{"compound": "amorphous Si3N4 with 4.3 NH2 and 4.3 NH per 100 Å² of surface", "system": "(2,4-dimethylpentadienyl)(ethylcyclopentadienyl)ruthenium adsorbed on a full inhibitor layer of butanal (bound by butanal → C4H8O*; 0.9 per nm²), lateral cell area: 1.16 nm²", "method": "rev-vdW-DF2//r²SCAN+rVV10", "remark": "not checked against measurements; crowded by its periodic images; one patch of a glass that a learned potential made; the slab has a lower form", "non-dissociative adsorption energy (negative if bound) [eV]": -0.93}
{"compound": "clean W(110) surface", "system": "methanesulfonic acid adsorbed, lateral cell area: 1.13 nm²", "method": "RPBE//r²SCAN+rVV10", "remark": "not checked against measurements; a lower, reacted state exists", "non-dissociative adsorption energy (negative if bound) [eV]": -0.18}
{"compound": "a-SiO2 with an OH site density of 4.1 sites/nm²", "system": "isopropoxodimethylaluminium adsorbed on a full inhibitor layer of acetic acid (bound by AcOH + OH* → C2H3O2* + H2O; 3.4 per nm²), lateral cell area: 1.45 nm²", "method": "rev-vdW-DF2//r²SCAN+rVV10", "remark": "not checked against measurements; one patch of a glass that a learned potential made; the slab has a lower form", "non-dissociative adsorption energy (negative if bound) [eV]": -1.27}
{"compound": "a-HfO2 with an OH site density of 6.7 sites/nm²", "system": "N,N-dimethylaniline adsorbed, lateral cell area: 1.19 nm²", "method": "r²SCAN+rVV10", "remark": "not checked against measurements; one patch of a glass that a learned potential made", "non-dissociative adsorption energy (negative if bound) [eV]": -1.23}
{"compound": "clean TiN (100) facet", "system": "MoF6 adsorbed on a full inhibitor layer of aniline (bound by aniline → C6H6N* + ½ H2; 4.5 per nm²), lateral cell area: 1.78 nm²", "method": "optB88-vdW//r²SCAN+rVV10", "remark": "not checked against measurements; it binds more strongly between the inhibitors; the adsorbed precursor is ionized, so this holds only at about one per cell", "non-dissociative adsorption energy (negative if bound) [eV]": -1.11}
{"compound": "clean Cu(110) surface", "system": "HfCl4 adsorbed, lateral cell area: 1.08 nm²", "method": "RPBE//r²SCAN+rVV10", "remark": "not checked against measurements", "non-dissociative adsorption energy (negative if bound) [eV]": -0.05}
{"compound": "a-Al2O3 with an OH site density of 7.2 sites/nm²", "system": "1-hexyne adsorbed, lateral cell area: 1.11 nm²", "method": "rev-vdW-DF2//r²SCAN+rVV10", "remark": "not checked against measurements; includes a surface proton's move; one patch of a glass that a learned potential made; the slab has a lower form", "non-dissociative adsorption energy (negative if bound) [eV]": -0.75}
{"compound": "clean Ru(0001) surface", "system": "tricarbonyl(trimethylenemethane)ruthenium adsorbed on a full inhibitor layer of isopropanol (bound by iPrOH → C3H7O* + ½ H2; 3.8 per nm²), lateral cell area: 1.57 nm²", "method": "r²SCAN+rVV10", "remark": "not checked against measurements; it binds more strongly between the inhibitors", "non-dissociative adsorption energy (negative if bound) [eV]": -0.49}
{"compound": "bare Mo(110)", "system": "bis(diethylamino)silane adsorbed on a full inhibitor layer of butanethiol (bound by BuSH → C4H9S* + ½ H2; 5.9 per nm²), less one molecule per cell,, 1.54 nm² cell", "method": "r²SCAN+rVV10", "remark": "not checked against measurements", "non-dissociative adsorption energy (negative if bound) [eV]": -0.47}